DFT results

formula	symmetry	functional	ΔHf [eV/atom]
tetragonal Pt₄NiCuGa₂	P4/mmm	r²SCAN	-0.44
trigonal Zr₃TiC₂Ge₂	P3m1	SOGGA11	-1.05